Calculated properties

r²SCAN+rVV10 predicts that VMo(110) [Pm-3m, cubic] (d_slab = 8.6 Å) has an electron work function of 4.74 eV.